{"formula": "Ba2Pt", "sg": "P-3m1", "case": "(0001) surface", "xc": "r²SCAN+rVV10", "vacuum work function [eV]": 2.62}
{"formula": "Mo6Ni6C", "sg": "Fd-3m", "case": "(111) surface, no spin", "xc": "r2SCAN", "vacuum work function [eV]": 4.51}
{"formula": "BaZrIr4Al3", "sg": "P4/mmm", "case": "(001) surface", "xc": "r2SCAN", "vacuum work function [eV]": 1.59}
{"formula": "hexagonal BeSrSi", "sg": "P6_3/mmc, #194", "case": "(0001)-oriented surface", "xc": "r2SCAN", "vacuum work function [eV]": 1.92}
{"formula": "La3RhC4", "sg": "C2/m", "case": "(001) surface", "xc": "r2SCAN", "vacuum work function [eV]": 2.26}
{"formula": "Ba3Ni17Ga10", "sg": "P-3m1", "case": "(0001) surface", "xc": "r2SCAN", "vacuum work function [eV]": 2.02}
{"formula": "rhombohedral Ta7Hf9N24", "sg": "R-3, #148", "case": "(0001)-oriented surface", "xc": "r2SCAN", "vacuum work function [eV]": 5.60}
{"formula": "monoclinic PtNiP6", "sg": "C2/m, #12", "case": "(010)-oriented surface", "xc": "r2SCAN", "vacuum work function [eV]": 5.29}